First-principles data

A Sb(Al)⁰ center (site 4 of 4) in GaAl2Sb3 (P3m1) (36 atoms/cell) was studied in r2SCAN meta-GGA, where its theoretical HOMO-LUMO energy gap ΔEHL equals 0.000 eV.

A V(Si)⁰ center (site 1 of 9) in ordered Ge0.25Si0.75 (Pm) (24 atoms/cell) was studied in rVV10, where its theoretical HOMO-LUMO energy gap ΔEHL equals 0.000 eV.

Within LDA+U, H2CoO2 (C2/m) is found to have a theoretical HOMO-LUMO energy gap ΔEHL of 1.810 eV.

Within DFT (PBE), a Se(W)⁰ center (site 2 of 2) in ordered W0.75Mo0.25Se2 (P-6m2) (36 atoms/cell) is found to have a theoretical HOMO-LUMO energy gap ΔEHL of 0.000 eV.

A Mg(Ga) center in GaBP2 (R3m) (sublattice concentration 1/7) was studied in DFT-LDA (remark: doubtful), where its theoretical HOMO-LUMO energy gap ΔEHL equals 0.000 eV.

Within DFT (PBEsol), an Al(Hg) center in ordered Cd0.5Hg0.5Te (P-4m2) (x_Al = 25%) is found to have a theoretical HOMO-LUMO energy gap ΔEHL of 0.000 eV.

A V(Si)⁰ center in diamond cubic Si (Fd-3m) (54 atoms/cell) was studied in DFT (PBE), where its theoretical HOMO-LUMO energy gap ΔEHL equals 0.000 eV.

An As(Si) center (next to 1 Si and 3 Sn) in SnSi2 (P-3m1) (sublattice concentration 1/16) was studied in revPBE, where its theoretical HOMO-LUMO energy gap ΔEHL equals 0.000 eV.

Within PBE+D3(BJ), a V(Se)⁰ center (site 5 of 5) in Bi6TeSe5 (P3m1) (36 atoms/cell) is found to have a theoretical HOMO-LUMO energy gap ΔEHL of 0.027 eV.

6R-CaGe2 (R-3m) was studied in DFT (PBEsol), where its theoretical HOMO-LUMO energy gap ΔEHL equals 0.000 eV.

A Sb(Ru) center in cubic RuTe2 (sublattice concentration 1/8) was studied in DFT (PBE), where its theoretical HOMO-LUMO energy gap ΔEHL equals 0.000 eV.

An In(Si) center (site 3 of 3) in TiSiC2 (P3m1) (x_In = 16.7%) was studied in PBE0, where its theoretical HOMO-LUMO energy gap ΔEHL equals 0.000 eV.

Within r2SCAN meta-GGA, a P(S) center in PbSnSSe (Pmm2) (x_P = 12.5%) is found to have a theoretical HOMO-LUMO energy gap ΔEHL of 0.000 eV.

A neutral Cd vacancy in CdHgSTe (P3m1) (under +0.8% of biaxial strain in the (0001) plane (on the ordered crystal's own axes), 36-atom cell) was studied in DFT (PBEsol), where its theoretical HOMO-LUMO energy gap ΔEHL equals 0.000 eV.

Within DFT (PBEsol), Ni substituting for Cu in Cu2ZnGeTe4 (I-42m) (1 in 8) is found to have a theoretical HOMO-LUMO energy gap ΔEHL of 0.000 eV.

Within DFT (PBEsol), an In(Ga)⁰ center in ordered In0.75Ga0.25P0.25Sb0.75 (Amm2) (32 atoms/cell) is found to have a theoretical HOMO-LUMO energy gap ΔEHL of 0.000 eV.

Within GFN1-xTB (tight binding), a Sb(Si) center (site 3 of 8) in ordered Si0.5Ge0.5 (P3m1) (sublattice concentration 1/24) is found to have a theoretical HOMO-LUMO energy gap ΔEHL of 0.000 eV.

Within DFT (PBE), a S(N) center (next to 2 Nb and 4 Ta) in ordered Ta0.75Nb0.25N (Cmm2) (x_S = 12.5%) is found to have a theoretical HOMO-LUMO energy gap ΔEHL of 0.000 eV.

Ga substituting for Zn (next to 3 Se and 1 Te) in Zn2HgSeTe2 (P3m1) (1 in 8) was studied in DFT (PBE) (remark: doubtful: the moment doesn't fit the electron count, so bands are partly filled on this k-mesh), where its theoretical HOMO-LUMO energy gap ΔEHL equals 0.000 eV.

Within DFT-LDA, a neutral Sb-on-As antisite (next to 4 In) in InAlAsSb (P3m1) (36-atom cell) is found to have a theoretical HOMO-LUMO energy gap ΔEHL of 0.000 eV.

B1 PbS was studied in DFT (PBE), where its theoretical HOMO-LUMO energy gap ΔEHL equals 0.175 eV.

Within PBE+D3(BJ), a V(Te)⁰ center (next to 3 In) in InSbSeTe2 (R3m) (35 atoms/cell) is found to have a theoretical HOMO-LUMO energy gap ΔEHL of 0.000 eV.

Within r2SCAN meta-GGA, an In(Sn) center (next to 1 Si and 3 Sn) in ordered Sn0.5Ge0.25Si0.25 (P3m1) (x_In = 25%) is found to have a theoretical HOMO-LUMO energy gap ΔEHL of 0.000 eV.

A Si(Ge)⁰ center (site 4 of 10) in ordered Ge0.625Si0.375 (Cm) (32 atoms/cell) was studied in GFN1-xTB (tight binding), where its theoretical HOMO-LUMO energy gap ΔEHL equals 0.090 eV.

Within B3LYP, a Li(i)⁰ center in parascandolaite (KMgF3) (40 atoms/cell) is found to have a theoretical HOMO-LUMO energy gap ΔEHL of 0.000 eV.

A S(Cl)⁰ center in MnBiS2Cl (C2/m) (30 atoms/cell) was studied in DFT (PBEsol), where its theoretical HOMO-LUMO energy gap ΔEHL equals 0.000 eV.

Within MS2, a Bi(Pb) center (next to 3 S and 3 Se) in Pb3S2Se (C2/m) (x_Bi = 16.7%) is found to have a theoretical HOMO-LUMO energy gap ΔEHL of 0.000 eV.

Within HSE06+D3(BJ), a Ru(Ta) center in ferroelectric LiTaO3 (sublattice concentration 1/8) is found to have a theoretical HOMO-LUMO energy gap ΔEHL of 2.634 eV, a total spin magnetic moment of the cell of 3 Bohr magnetons and a highest spin moment of any atom of 1.579 Bohr magnetons.

A V(Si)⁰ center (site 1 of 9) in ordered Ge0.1Si0.9 (Cm) (30 atoms/cell) was studied in AM05, where its theoretical HOMO-LUMO energy gap ΔEHL equals 0.000 eV.

I substituting for Se (site 1 of 4) in WMoS2Se2 (P3m1) (1 in 12) was studied in PBE+D3(BJ), where its theoretical HOMO-LUMO energy gap ΔEHL equals 0.000 eV.

Within rev-vdW-DF2, an As(Se) center (site 4 of 6) in ordered Mo0.5W0.5Se1.5Te0.5 (P3m1) (sublattice concentration 1/18) is found to have a theoretical HOMO-LUMO energy gap ΔEHL of 0.000 eV.

Within DFT (PBE), a C(i)⁰ center in AgCrTe2 (R3m) (28 atoms/cell) is found to have a theoretical HOMO-LUMO energy gap ΔEHL of 0.118 eV.